{"compound": "Os–Ir pair (neutral atoms, isolated)", "system": "lowest-energy state found, classical scattering from the repulsive branch, as a function of c.m. collision energy", "method": "scalar-relativistic PBE0", "remark": "not checked against measurements", "momentum-transfer cross section at 100 eV [Å²]": 5.18, "momentum-transfer cross section at 300 eV [Å²]": 3.61, "momentum-transfer cross section at 1000 eV [Å²]": 2.21, "momentum-transfer cross section at 3000 eV [Å²]": 1.31}
{"compound": "an isolated pair of neutral Re and Tl atoms", "system": "lowest electronic state found, classical scattering by the repulsive part of the potential, by centre-of-mass energy", "method": "scalar-relativistic CCSD(T)", "remark": "not checked against measurements; less sure, as one determinant describes the pair poorly", "momentum-transfer cross section at 100 eV [Å²]": 6.00, "momentum-transfer cross section at 300 eV [Å²]": 3.90}
{"compound": "Hf–Hg pair (neutral atoms, isolated)", "system": "lowest-energy state found, classical scattering from the repulsive branch, as a function of c.m. collision energy", "method": "scalar-relativistic r2SCAN", "remark": "not checked against measurements", "momentum-transfer cross section at 100 eV [Å²]": 5.63, "momentum-transfer cross section at 300 eV [Å²]": 3.70, "momentum-transfer cross section at 1000 eV [Å²]": 2.21, "momentum-transfer cross section at 3000 eV [Å²]": 1.30}